HgEuKSe$_3$ in Cmcm by r2SCAN+rVV10 => magnitude of the Eu spin magnetic moment with spin-orbit coupling 6.43 Bohr magnetons
KNO$_2$ (potassium nitrite) in Cm by r²SCAN => formation energy -0.98 eV/atom [measured: formation enthalpy = -370.2 kJ/mol (monoclinic, 298 K)]
GaBa$_4$Si$_3$ in Pmm2 by r²SCAN => V$_{zz}$ at the Ga nucleus 3.11 ×10²¹ V/m², η$_Q$(Ga) 0.57, size of the Ga NMR quadrupolar coupling C$_Q$ 12.9 MHz, highest NQR transition frequency for Ga 6.78 MHz
Al$_8$MgY$_3$ in R3m by r²SCAN => energy width ΔE of the hyperbolic window 0.00 eV, interband ε$_2$ averaged over 800–2500 nm 45
ordered W$_{0.25}$Mo$_{0.75}$ in R$\bar{3}$m by r²SCAN => ε$_1$ at 633 nm 4.7, Im(ε) at 633 nm 32
AgFe2F8 in C2/m by HSE => maximum magnitude of the atomic-sphere moment μ(Fe) 4.08 Bohr magnetons, maximum magnitude of the atomic-sphere moment μ(Ag) 0.61 Bohr magnetons
Ra2MgP2 in Cmc21 by r2SCAN+rVV10 => computed lowest direct bandgap including spin-orbit interaction 1.11 eV
In$_2$Cd$_2$PtRhLi$_2$ in P$\bar{4}$m2 by r²SCAN => small-sphere absorption in water over the 400–700 nm range 28 μm²/μm³, small-sphere absorption in water over the 700–1350 nm range 3.3 μm²/μm³
Pt$_3$Mn$_2$Ta in P4/mmm by r²SCAN => first-neighbor distance r(Mn–Pt) 2.71 Å, first-neighbor distance r(Ta–Pt) 2.81 Å
TaUYb$_2$O$_6$ in C2/m by HSE => computed direct gap E$_g$^dir 0.88 eV
Ga$_2$MnBr$_8$ in C2/m by r2SCAN+U+rVV10 => C$_{11}$ 18.3 GPa, C$_{12}$ 9.9 GPa, C$_{13}$ 5.4 GPa, C$_{22}$ 10.9 GPa, C$_{23}$ 5.5 GPa, C$_{33}$ 39.6 GPa
Ca$_3$P$_2$ (calcium phosphide) in P$\bar{3}$m1 by r2SCAN+rVV10 => computed direct gap E$_g$^dir 2.43 eV
Fe$_2$TaTi in Fm$\bar{3}$m by r²SCAN => C$_{11}$ 310 GPa, C$_{12}$ 99.7 GPa, C$_{44}$ 83.4 GPa
Hf$_2$SbTe$_2$ in P2$_1$/m by r2SCAN+rVV10 => small-sphere absorption in water over the 400–700 nm range 15 μm²/μm³, small-sphere absorption in water over the 700–1350 nm range 7.9 μm²/μm³
Pd$_5$CaSi$_2$ in Immm by r²SCAN => g(E$_F$) 0.37 per eV per atom
Sc$_2$BiTl$_3$Se$_6$ in C2/m by r2SCAN+rVV10 => 3d orbital population per Sc atom (occupied states) 1.6, 4p orbital population per Se atom (occupied states) 4.7, occupied Se 4p band center relative to the valence band maximum -2.91 eV